Computed values

With PET-MAD-S 1.6 (machine-learned potential), we obtain for RbNa2BN2 (I4/mmm) a volume of 16 Å³ per atom.
Calculations on Zn3NF3 (Pm-3m) with DFT-PBEsol yield a volume of 11 Å³ per atom.
With vdW-DF-cx, we obtain for TiSn3C4 (R3m) a volume of 16 Å³ per atom.
With MS-B86bl, we obtain for Pd3Cu2Ag (P-3m1) a volume of 14 Å³ per atom.
Calculations on ordered ZnSe0.5Te0.5 (R3m) with DFT-PBEsol yield a volume of 25 Å³ per atom.
With DFT-PBEsol, we obtain for LaInOTe2 (Aem2) a volume of 26 Å³ per atom.
With DFT (LDA), we obtain for KBrCl2 (P6_3/mmc) a volume of 36 Å³ per atom.
Calculations on ordered Sr0.5Ca0.5PdSi (P4mm) with HSE12s+SOC yield a volume of 22 Å³ per atom.
Calculations on BaMgAg (I4/mmm) with DFT-r2SCAN yield a volume of 32 Å³ per atom.
With DFT-r2SCAN, we obtain for Sr2Ca2SbBiO (I4mm) a volume of 28 Å³ per atom.
With DFT-r2SCAN, we obtain for BaNiRhP2 (I-4m2) a volume of 19 Å³ per atom.
With GFN1-xTB (tight binding), we obtain for Ni3Si (Pm-3m) (+2% uniaxial strain along [110]) a volume of 13 Å³ per atom.